When a neutral Sr-site vacancy in O1 Sr3 Te2 (space group C2/c) is calculated with DFT (r2SCAN), the net magnetic moment of the vacancy supercell relative to the pristine supercell is 2 μ_B.